Calculated properties

Within SevenNet-0 (machine-learned potential), Ba2ZrNbO6 (space group P4/mmm, tetragonal) is found to have a VRH shear modulus G of 73.15 GPa, an aggregate Young's modulus Y (VRH) of 188.7 GPa, a Poisson's ratio (Voigt–Reuss–Hill average) of 0.289, an aggregate compressional wave velocity VP of 6.314 km s⁻¹, a polycrystalline transverse sound velocity of 3.437 km s⁻¹ and a Debye temperature from elastic wave velocities of 464.1 K. Fe7Co (space group Immm) was studied in MACE-MPA-0 (machine-learned potential), where its VRH shear modulus G equals 102.8 GPa, its aggregate Young's modulus Y (VRH) equals 266.5 GPa, its Poisson's ratio (Voigt–Reuss–Hill average) equals 0.296, its aggregate compressional wave velocity VP equals 6.702 km s⁻¹, its polycrystalline transverse sound velocity equals 3.610 km s⁻¹ and its Debye temperature from elastic wave velocities equals 526.5 K. Within MACE-MPA-0 (machine-learned potential), NiCuAl (space group P3m1) is found to have a VRH shear modulus G of 48.40 GPa, an aggregate Young's modulus Y (VRH) of 129.3 GPa, an elastic constant C11 of 197.9 GPa, an elastic constant C12 of 89.94 GPa, an elastic constant C13 of 86.61 GPa and an elastic constant C33 of 264.5 GPa. D03 Cu3Al (space group Fm-3m, cubic) was studied in EAM (force field), where its VRH shear modulus G equals 24.50 GPa, its aggregate Young's modulus Y (VRH) equals 68.75 GPa, its elastic constant C11 equals 122.3 GPa, its elastic constant C12 equals 116.8 GPa, its elastic constant C44 equals 68.95 GPa and its Poisson's ratio (Voigt–Reuss–Hill average) equals 0.403. When Cu3Al (bcc, Im-3m) is measured, the Young's modulus is 81.4 GPa (polycrystal, 873 K). AuGaPAs (space group Pm, monoclinic) was studied in PET-MAD-S 1.6 (machine-learned potential), where its VRH shear modulus G equals 19.69 GPa, its aggregate Young's modulus Y (VRH) equals 54.23 GPa, its Poisson's ratio (Voigt–Reuss–Hill average) equals 0.377, its aggregate compressional wave velocity VP equals 3.756 km s⁻¹, its polycrystalline transverse sound velocity equals 1.668 km s⁻¹ and its Debye temperature from elastic wave velocities equals 200.4 K. CdZnTiSe4 (space group I-4, tetragonal) was studied in PET-OMAD-S (machine-learned potential), where its VRH shear modulus G equals 12.73 GPa, its aggregate Young's modulus Y (VRH) equals 33.50 GPa, its elastic constant C11 equals 47.04 GPa, its elastic constant C12 equals 30.17 GPa, its elastic constant C13 equals 21.22 GPa and its elastic constant C33 equals 38.16 GPa. Within PET-OMat-S (machine-learned potential), Na2Zn2CSe (space group P4mm) is found to have a VRH shear modulus G of 13.16 GPa, an aggregate Young's modulus Y (VRH) of 35.77 GPa, an elastic constant C11 of 90.64 GPa, an elastic constant C12 of 48.41 GPa, an elastic constant C13 of 11.57 GPa and an elastic constant C33 of 70.17 GPa. Within DFT (LDA), Al2PAs (space group P3m1) is found to have a VRH shear modulus G of 44.35 GPa, an aggregate Young's modulus Y (VRH) of 112.5 GPa, an elastic constant C11 of 146.7 GPa, an elastic constant C12 of 55.08 GPa and an elastic constant C13 of 39.81 GPa.